Simulation summary

Q: What does RPBE give for a lone Nb adatom at a square-microfaceted A step on Ag(111) (remark: the adatom is metastable, as it's lower once it enters or rearranges the surface)?
A: The energy at the step's foot relative to the terrace is -0.724 eV.

Task: estimate the r²SCAN + T-matrix and Boltzmann transport result for Fe at the Al position in zinc-blende AlP (neutral, 5 unpaired electrons, 1e20 defects/cm³) (remark: this method missed its lab check; leaves out scattering by the defect's spin or reorientation).
Answer: lattice thermal conductivity at 300 K (free paths limited by boundaries to 20 nm) 11.9 W/(m K), lattice thermal conductivity at 300 K (free paths limited by boundaries to 100 nm) 24.9 W/(m K) and lattice thermal conductivity at 300 K (free paths limited by boundaries to 1000 nm) 44.3 W/(m K)

Q: What does r²SCAN on PBEsol geometries give for randomly placed Hf atoms on Ru sites in Ru (P63/mmc) (3.1 per 100 lattice sites)?
A: The rough share of the projected density of states at the Fermi level (on Ru) is 98 % and the rough share of the projected density of states at the Fermi level (on Hf) is 2 %.

Task: estimate the r²SCAN+rVV10 result for AlEt3 adsorbed on hydroxylated bixbyite In2O3(111), with 3.4 bridging OH per nm² (coverage 0.56 per nm², intact) (remark: at best metastable, as a reacted form is lower in r2SCAN+rVV10).
Answer: net Bader charge on the adsorbate 0.06 e and vacuum level shift on adsorption 0.44 eV

Task: estimate the PBE0-D3(BJ)//ωB97X-D3(BJ) result for the gas-phase reaction of CuCl with GeH4 giving the oxidative-addition product CuH(GeH3)Cl (remark: the same calculation in ωB97M-V missed its lab check on transition metals' reaction enthalpies; a species has a lower, rearranged form; a species is a high-lying triplet, not what would really form).
Answer: reaction enthalpy at 298 K 156.1 kJ/mol

Task: estimate the r²SCAN+rVV10 result for the reaction PH3(g) → PH2* + H* (dissociative adsorption; PH2 goes to the Al rest atom and H to the Al adatom) at an adatom and the nearest rest atom (bare Al and bare Al) on clean AlN(0001)-2×2 with Al adatoms (1.00 nm² cell) (remark: not checked against measurements).
Answer: adsorption energy before reaction (negative if bound) -1.40 eV

Task: estimate the r²SCAN+rVV10 result for the reaction O-H* + (O)2Zr(NEtMe)2* → (O)3Zr(NEtMe)* + HNEtMe (later ligand exchange; following O-H* + Zr(NEtMe)4 → O-Zr(NEtMe)3* + HNEtMe and then O-H* + O-Zr(NEtMe)3* → (O)2Zr(NEtMe)2* + HNEtMe; the grafted Zr is bonded to four O of the surface) on hydroxylated monoclinic ZrO2(-111), with 4.5 bridging OH per nm² (1.33 nm² cell) (remark: this method missed its lab check on barriers; may be largely strain; the path ends above the lowest product, and the step's own rise may be far lower).
Answer: overall barrier (largest rise from any state to a later one, desorption included) 1.74 eV

Q: What does B3LYP-D4/C-PCM give for the third transition state in the aqueous cleavage of the Si-Si bond of SiH(SiH3)2-SiH3 (a cluster model of silicon) by F⁻ (1 further explicit water, etchant at 1 mol/L, associative path; at this point: Si-O forms and H transfer)?
A: The Si-Si distance (bond to the leaving group) is 4.494 Å, the magnitude of the imaginary frequency is 907 cm-1, the Si-O distance (forming bond) is 2.066 Å and the angle between the forming bond and the bond to the leaving group is 36 degrees.

Q: What does LAK ΔSCF on r²SCAN geometries give for an O atom (of a hydroxyl; neighbours Zn at 2.02 Å (which has 4 O), In at 2.11 Å (6 O); H at 0.973 Å; 0.97 Å from the defect) at interstitial H (charge -1; as a hydroxyl; nearest metals Zn at 2.6 Å, Ga at 2.7 Å, In at 2.7 Å, In at 2.7 Å and Zn at 3.1 Å) in amorphous indium gallium zinc oxide with an atomic ratio of In:Ga:Zn = 2:1:1 (remark: a learned potential made the glass; it may ionize in a larger cell; metals trap two of the electrons, and in HSE06 such forms are almost never as stable as charge +1; without the cell's charged background, about 0.2 eV higher per unit of positive charge)?
A: The core-level O 1s binding-energy shift (relative to its element's mean in the defect-free film) is 0.69 eV.

Q: What does r²SCAN+rVV10 give for the reaction O-H* + O-Pd(hfac)* → (O)2Pd* + Hhfac (later ligand exchange; following O-H* + Pd(hfac)2 → O-Pd(hfac)* + Hhfac; the grafted Pd is bonded to one O and one OH of the surface) on non-crystalline SiO2 bearing 4.1 surface OH groups per nm² (1.45 nm² cell) (remark: may be largely strain; one patch of a glass that a learned potential made)?
A: The zero-point correction to the reaction energy (to the separated products) is -0.04 eV.

Task: estimate the G0W0@ωB97X-D3(BJ)//ωB97X-D3(BJ) result for gaseous InMe3(CO) (name: carbonyltrimethylindium) (remark: not checked against measurements).
Answer: binding energy of occupied level 8 (counted from the highest, with levels of like energy grouped) 21.5 eV, binding energy of occupied level 9 (counted from the highest, with levels of like energy grouped) 23.4 eV, binding energy of occupied level 10 (counted from the highest, with levels of like energy grouped) 23.5 eV and binding energy of occupied level 11 (counted from the highest, with levels of like energy grouped) 36.5 eV

Task: estimate the HSE06 at r²SCAN's lattice result for B on Ga's site next to interstitial Li in wurtzite GaN (P63mc) (charge +1, Cs symmetry, local vibrational mode: the highest of 9).
Answer: harmonic wavenumber 876 cm-1

Task: estimate the optB88-vdW on rev-vdW-DF2 geometries result for an ordered monolayer of the phosphonic acid C7H9O3P (R-PO(OH)2 → RPO3H* + ½ H2, R = benzyl) on pristine (111) facet of Pt (3.75 molecules per nm², 1 per cell) (remark: not checked against measurements; includes a rearrangement of the surface).
Answer: reaction energy per molecule (from the uncoated surface and the gas, negative if favourable) -1.51 eV

Q: What does r²SCAN+rVV10 give for perovskite-type CaTiO3 in which sodium replaces 2 of the calcium atoms and niobium replaces 2 of the titanium atoms in 8 formula units (one quasi-random cell, stress-free, space group P1) (remark: not checked against measurements)?
A: The effective coordination number of Ca is 7.7, the largest displacement of Ca from its ideal site is 0.33 Å, the mean bond length of Ti is 1.948 Å, the shortest bond of Ti is 1.831 Å, the effective coordination number of Ti is 5.7 and the largest displacement of Ti from its ideal site is 0.14 Å.

Q: What does r²SCAN+rVV10 give for an isolated V atom on TiN(111) capped with a complete layer of O on the lattice sites of the next N layer (remark: this method missed its lab check on barriers; functionals disagree on its spin; an idealized termination)?
A: The hopping diffusion barrier in the easiest direction is 0.778 eV.

Q: What does r²SCAN+rVV10 give for the etch step COF2(g) → COF (on 1 Ge) + F (on 1 Ge) (COF2 breaking its C-F bond) on pristine Ge(100) in the p(2×2) asymmetric-dimer structure (1.28 nm² cell) (remark: the adsorbed state is a chemically bound adduct; the path starts from an adduct)?
A: The zero-point correction to the adsorption energy before reaction is 0 eV.